DFT results

| crystal | case | theory | remark | result |
|---|---|---|---|---|
| Al on Ga's site with added F near the interface of amorphous SiO2 on amorphous InGaZnO4 (model 2) | 2.3 Å into the amorphous InGaZnO4 from interface 1 | HISS | one site in one model; a metastable level in HSE06; the passivant doesn't stay bonded at the defect; includes a wider rearrangement of the stack; its depth differs with its charge; the same calculation in HSE06 missed its lab check | transition level above valence band of amorphous InGaZnO4 (+1/0) 2.45 eV |
| carbon on the oxygen site near the interface of a-Al2O3 on a-InGaZnO4 | at a depth of 1.2 Å in amorphous InGaZnO4 from interface 1 | r2SCAN | one site in one model; one charge is only metastable; includes a wider rearrangement of the stack; the same calculation in HSE06 missed its lab check | transition level above valence band of amorphous InGaZnO4 (+4/+3) 3.17 eV |